Simulation summary

- sinoite (Si2N2O), F_O defect, total spin moment of 0 μB in the +1 charge state and 1 μB in the 0 charge state: HSE06 hybrid DFT (remark: one charge is never the lowest (negative U)) mass-weighted displacement ΔQ between the charge states (+1/0) 5.53 amu^½ Å, largest displacement of an atom between the charge states (+1/0) 0.96 Å
- monoclinic Ga2O3, H_i-N_O complex, at the O site with 3 Ga neighbors (average distance 1.87 Å), spin moment 0 μB in the +2 charge state and 1 μB in the +1 charge state, with the +1 charge state in a metastable structure: DD-r²SCAN (remark: a lower electronic state was found; one charge is never the lowest (negative U); the pair isn't bound at some charges; such values missed their lab check) relaxation energy (charge +2, from the geometry of charge +1) 2.43 eV, Huang Rhys factor (charge +2, from the geometry of charge +1) 30, effective phonon energy (charge +2, along the +2/+1 configuration coordinate) 81 meV, effective phonon energy (charge +1, along the +2/+1 configuration coordinate) 36 meV
- 4H-SiC(0001) slab whose top Si atoms each carry one OH, ordered monolayer of the silanetriol C6H3F5O3Si (O-H* + R-Si(OH)3 → O-Si(OH)2R* + H2O, R = pentafluorophenyl), grafting density 3.05 molecules/nm², 1 per simulation cell: r²SCAN+rVV10 on rev-vdW-DF2 geometries (remark: this kind of calculation missed its lab check; on the hexagonally stacked one of this polytype's two terraces; such changes were mostly too negative; the silanes aren't cross-linked; the uncoated slab has two close forms, which differ in work function) change in work function on coating (the step in the vacuum level, with no band bending) 0.82 eV
- acetic acid adsorbed on GaN(0001), with three F for every four top Ga atoms, molecularly adsorbed at 0.95 per nm²: rev-vdW-DF2//r²SCAN+rVV10 (remark: not checked against measurements; the slab has an unscreened polarization field; a bond of the surface opens) adsorption energy (negative if bound) -1.89 eV
- carbon substituting for Si at the Σ9 (221)[1-10] symmetric tilt grain boundary in fluorite CoSi2, solute concentration per unit boundary area: 0.79 nm⁻²: r2SCAN meta-GGA shortest C-Co distance 1.85 Å, shortest C-Si distance 2.05 Å, Bader charge of the C solute -1.33 e, expansion normal to the boundary, relative to the clean one -0.06 Å
- wurtzite-type Al0.67Sc0.33N(0001) capacitor with Ti-terminated TiN(111) electrodes at zero bias, 8 cation planes thick, ordered alloy with zigzag chains of the rarer cation, rock-salt TiN strained to fit the film, abrupt single-domain model, with Al in place of all the outermost cations at its top interface, at the bottom electrode: LDA on r²SCAN+rVV10 geometries (remark: the same calculation in r2SCAN+rVV10 missed its lab check; the electrode is strained by up to 5.6%; includes any change in the interface's bonding) change in the electron barrier on polarization switching (pointing away from the electrode minus toward it) -1.09 eV
- bond-breaking step N2O* → N2* + oxygen adatom on molybdenum (110) with a preadsorbed CH2CHCH2 density of 2.7 nm⁻², slab cell with a surface area of 1.12 nm²: rev-vdW-DF2 (remark: this method missed its lab check on clean surfaces' barriers) reverse activation barrier from the separately adsorbed products 3.05 eV, energy of the transition state relative to the gas-phase reactant -3.17 eV
- (001)-oriented SnF4 surface, reaction SnI3* + F* + SiI4(g) → SnI4* + SiFI3(g) at a top Sn atom (originally bonded to 6 F), 1.65 nm² slab cell: rev-vdW-DF2//r²SCAN+rVV10 (remark: not checked against measurements; a state may be metastable) reaction energy of the ligand's uptake -0.79 eV
- gaseous Co(SiH3)(CO)⁺, rearranged, cation of: carbonyl(silyl)cobalt: ωB97M-V//ωB97X-D3(BJ) (remark: spin-contaminated) ground-state spin multiplicity 2
- amorphous phase of In-Ga-Zn-O with 3:1:1 cation stoichiometry, Zn atom (bonded to 5 O; 3.29 Å from the defect) at an O vacancy with one H 2.2 Å away (charge -1; as H on metal; the missing O was bonded to 2 In and 1 Zn; the metals nearest to the vacant site are In at 1.6 Å, Zn at 1.7 Å, In at 2.4 Å, Ga at 3.3 Å and In at 3.5 Å): LAK on r²SCAN geometries (remark: such values missed their lab check; a learned potential made the glass; it may ionize in a larger cell; metals trap two of the electrons, and in HSE06 such forms are almost never as stable as charge +1) quadrupole coupling C_Q of ⁶⁷Zn 19.1 MHz
- elementary step SiI2CH3(ad) → CH3(ad) + SiI2(ad) on HfSi(210) terminated by Si atoms (axis order b < c < a): RPBE//rev-vdW-DF2 (remark: not checked against measurements) reaction energy (each species adsorbed separately) 0.86 eV
- β-Si3N4 [P63/m], O on N's site next to interstitial H, on the N site with 3 Si neighbours at a mean 1.74 Å, net spin 1 μB at charge -1 and 0 μB at charge -2, in a metastable form at charge -1: HSE06 + one-dimensional multiphonon theory (remark: one charge is never the lowest (negative U); it has rearranged away from the named sites; the pair isn't bound at some charges; one vibration describes it poorly; other routes probably dominate; depends on where the coupling is taken; such values missed their lab check badly, and real capture can be far faster) direct multiphonon capture cross-section at 300 K (hole capture at charge -2) 6.7e-23 cm², direct multiphonon capture cross-section at 150 K (hole capture at charge -2) 5.3e-23 cm², direct multiphonon capture cross-section at 450 K (hole capture at charge -2) 1.6e-22 cm², direct multiphonon capture coefficient at 300 K (hole capture at charge -2) 7.7e-16 cm³/s, activation energy of the capture cross-section near 300 K (hole capture at charge -2) 0.03 eV
- first TS of aqueous HF2⁻/NH4⁺-mediated Si-N bond cleavage in the silicon nitride model cluster Si(NH2)(OH)2-N(SiH3)2, 3 further explicit waters, etchant at 1 mol/L, its parts already together, associative path; at this point: Si-F forms: ωB97M-V/SMD//B3LYP-D4 Si-N Wiberg bond order (bond to the leaving group) 0.78, intrinsic atomic orbital charge on the central Si 1.84 e, intrinsic atomic orbital charge on the leaving N -1.33 e, Si-F Wiberg bond order (forming bond) 0.17
- otherwise H-covered Si(001)-2×1, band of the wag of NH2 bonded to Ge (mixed with the Ge-N stretch of NH2 bonded to Ge; one mode per cell) at the reacting site after the step NH3(g) → NH2* + H* (at the two atoms of one dimer (bare Ge and bare Ge)), 2.4 nm² cell: rev-vdW-DF2 (remark: the product may have lower forms) harmonic wavenumber 502 cm-1
- the reaction Ru(CH2CHCHCH2)(PhEt)(g) → Ru(s) + cyclo[C(CHCH2)CHCHCHCHCH](g) + 2 C2H4(g), PhEt: ethylbenzene: RPBE//rev-vdW-DF2 (remark: this method missed its lab check, putting depositions too far uphill) electronic reaction energy 0.05 eV, reaction free energy with each gas at 1 bar (200 °C) -1.78 eV, reaction free energy with each gas at 1 bar (300 °C) -2.13 eV, reaction free energy with each gas at 1 bar (400 °C) -2.47 eV
- low-cristobalite SiO2(101) (single-silanol coverage: 4.9 nm⁻²), band of the Si-O stretch of OH bonded to Si (mixed with the motion of the slab's own bonds; the lower in wavenumber of 2 such; one mode per cell) at the reacting site after the step O-Hf(C5H5)(NMe2)2* → O-HfH(C5H5)(NMe2)* + MeN=CH2 (earlier: HfCp(NMe2)3 binds at O-H and loses NMe2 as HNMe2), 1.6 nm² per periodic cell: rev-vdW-DF2 (remark: such values missed their lab check in r2SCAN+rVV10; the product may have lower forms) harmonic wavenumber 882 cm-1
- Zr–O bond cleavage in Zr(OH)3-OZr(OH)3 (a cluster model of ZrO2) by OH⁻ in aqueous solution, etchant at 1 mol/L, no additional explicit waters, hydrolysis path: PBE0-D3(BJ)/SMD//B3LYP-D4 (remark: this method missed its lab check; the metal has fewer neighbors than in many solids, so may react far more easily than its film; the metal may hold too few waters; with so few waters the barrier may be far off; ωB97M-V's barriers on metals are below measured ones; forms with a further bridge, which can be much lower, were left out) Gibbs energy barrier at 25 °C (largest rise from the reactants or any minimum reached first) 72.7 kJ/mol, log10 of the Eyring rate per bond in s⁻¹ (25 °C, 1 mol/L of etchant) 0.1
- a bilayer of HfSSe (Se-Hf-S from the bottom) on ZrS2 with its upper layer shifted 5/12 of the cell's long diagonal from AbC CaB stacking, sites lettered from the bottom, anions in capitals, strained to a common lattice, AbC AbC is at 1/3: r²SCAN+rVV10 (remark: not checked against measurements) energy relative to AbC AbC stacking 11.51 meV per unit cell, interlayer spacing between the facing atomic planes 3.133 Å, electrostatic potential step (vacuum above minus below) 75.2 mV
- ordered Mg0.125Zn0.875Se [F-43m], Cr_i defect, ordered alloy, chemical potentials referenced to the elemental phases: r²SCAN with HSE06 band edges (remark: a lower state may be missing; not checked against measurements) formation energy with Fermi level in mid gap 1.58 eV, most stable charge with Fermi level in mid gap 1 e
- diamond-cubic Ge [Fd-3m], P_Ge-P_Ge complex, total spin moment of 0 μB in the +2 charge state and 1 μB in the +1 charge state: HISS (remark: the pair isn't bound at some charges; from an extrapolated curve; such values missed their lab check) relaxation energy (charge +1, from the geometry of charge +2) 0.45 eV, Huang Rhys factor (charge +1, from the geometry of charge +2) 26
- reaction Al(CH3CH(CH2)CH3)2Cl* → Al(CH3CH(CH2)CH3)2* + Cl* on Al/Cu-terminated η2-CuAl(001) (axes b < c < a): r²SCAN+rVV10//rev-vdW-DF2 (remark: this method puts whole depositions too far uphill) reaction energy (each species adsorbed separately) 0.23 eV
- SiCl2 adsorbed on Si-terminated Mo3Si(110) precovered with 14.8 F per nm², 1.35 nm² cell: optB88-vdW//rev-vdW-DF2 (remark: the same calculation in rev-vdW-DF2 missed its lab check on clean surfaces; the surface itself rearranges; the layer rearranges into a lower form than its reference; the layer has a lower arrangement that the search missed; may include a further rebuilding of the surface) adsorption energy (negative if bound) -1.61 eV
- uncovered (111) face of aluminum, Al atom (in C4H10AlO; bonded to O and C, and to 2 Al of the surface) of the adsorbed product of the step AlMe2(OiPr) → AlMe(OiPr)* + Me*, adsorbed at an areal density of 0.91/nm²: r²SCAN ΔSCF on r²SCAN+rVV10 geometries (remark: not checked against measurements; the product may have lower forms) core-level Al 2p3/2 binding-energy shift (relative to Al bonded to O and 2 C in gaseous AlMe2(OiPr), after adding the adsorbate-free surface's work function) -2.41 eV, initial-state part of the Al 2p3/2 shift (relative to Al bonded to O and 2 C in gaseous AlMe2(OiPr), after adding the adsorbate-free surface's work function) 1.08 eV, final-state (screening) part of the Al 2p3/2 shift (relative to Al bonded to O and 2 C in gaseous AlMe2(OiPr), after adding the adsorbate-free surface's work function) -3.49 eV
- aqueous hydrolysis of the Si-O bond joining Si(CH2CH2CF3)(CH3)2 and OSiH3 in a silylated-oxide or low-k-film cluster model, with water as the only reagent, associative reaction in pure water with 3 more waters included explicitly: r²SCAN-D4/SMD//B3LYP-D4 (remark: this method missed its lab check) Gibbs energy barrier at 25 °C (largest rise from the reactants or any minimum reached first) 142.9 kJ/mol, log10 of the Eyring rate per bond in s⁻¹ (25 °C, in pure water) -12.2
- a shorted capacitor of wurtzite ZnO (0001) between O-ended IrO2(101) electrodes, 8 cation planes thick, rutile IrO2 strained to fit the film, abrupt single-domain model, planes counted from the interface that the polarization points away from: r²SCAN+rVV10 (remark: not checked against measurements) density of states at the Fermi level in cation plane 1 0.080 per eV per cation, density of states at the Fermi level in cation plane 2 0.030 per eV per cation, density of states at the Fermi level in cation plane 3 0.0015 per eV per cation, density of states at the Fermi level in cation plane 4 0.00024 per eV per cation, density of states at the Fermi level in cation plane 5 0.00024 per eV per cation, density of states at the Fermi level in cation plane 6 0.00099 per eV per cation
- amorphous phase of In-Ga-Zn-O with 10:1:1 cation stoichiometry, O atom (bonded to 3 In; 3.27 Å from the defect) at interstitial H (charge -1; as H on metal; nearest metals Ga at 1.6 Å, In at 2.9 Å, In at 3.1 Å, Zn at 3.2 Å and In at 3.3 Å): r2SCAN meta-GGA (remark: such values missed their lab check; a learned potential made the glass; the structure isn't a minimum in HSE06; usually not the lowest form at this charge) quadrupole coupling C_Q of ¹⁷O 5.74 MHz, field-gradient asymmetry η 0.13
- a-Nb2O5, reaction Nb-O + CH3OH → Nb-OCH3 + H-O of one molecule with one Nb-O bond, single reaction site picked for a low TS: breaking bond 3.39 Å, first shell of attacked Nb 5 O, first shell of leaving O 2 Nb, angles to the bond at leaving atom 113° and 134°: r²SCAN on r²SCAN+rVV10 geometries (remark: barely checked against measurements; a learned potential made the glass; other bonds change too; probably about 0.2 eV too low, to judge by coupled cluster on molecules; the search is unsure in glasses with a metal; the attacked bond doesn't fully break; counted from a lower form of the glass) transition-state energy (relative to the free gas and the empty glass) 0.00 eV
- gas-phase conversion of TiBr4 to Ti(CH3O)Br3 via protonolysis by CH3OH with release of HBr: ωB97M-V//ωB97X-D3(BJ) (remark: this method missed its lab check on transition metals' reaction enthalpies) Gibbs energy of reaction at 300 °C and 1 bar -28.7 kJ/mol, Gibbs energy of reaction at 400 °C and 1 bar -29.0 kJ/mol
- the reaction cyclo[CH2CH2CH2CH2CH2CH2CH2CH2]* → cyclo[CH2CH2CH2CH2CH2CH2CH2CH]* + H* on Pt(111): harmonic transition-state theory on RPBE//rev-vdW-DF2 (remark: the reactant is unbound in this method, so this means little) log10 of the forward rate constant in s⁻¹ (200 °C) 3.4, log10 of the forward rate constant in s⁻¹ (300 °C) 5.0, log10 of the forward rate constant in s⁻¹ (400 °C) 6.2
- o-HfO2 [Pca21], Al_i defect: DD-RSH-CAM (remark: a lower state may be missing; a further charge may be stable; this method missed its lab check) lowest stable charge -3 e
- amorphous phase of In-Ga-Zn-O with 1:3:6 cation stoichiometry, O atom (bonded to 1 Ga and 3 Zn; 3.09 Å from the defect) at an O vacancy (charge 0; the missing O was bonded to 1 Ga and 3 Zn; nearest metals Zn at 1.5 Å, Ga at 2.2 Å, Zn at 2.4 Å, Zn at 2.6 Å and Ga at 3.1 Å): r2SCAN meta-GGA (remark: such values missed their lab check; a learned potential made the glass; it may ionize in a larger cell) quadrupole coupling C_Q of ¹⁷O 3.95 MHz, field-gradient asymmetry η 0.51
- gaseous NbF4(NHtBu), name: (tert-butylamido)tetrafluoroniobium: binary-encounter-Bethe (BEB) theory on G0W0 levels//ωB97X-D3(BJ) (remark: not checked against measurements) total electron-impact ionization cross section at 12 eV 0.151 Å², total electron-impact ionization cross section at 15 eV 1.13 Å², total electron-impact ionization cross section at 20 eV 5.31 Å², total electron-impact ionization cross section at 30 eV 12.3 Å², total electron-impact ionization cross section at 50 eV 18.9 Å², total electron-impact ionization cross section at 70 eV 21.1 Å²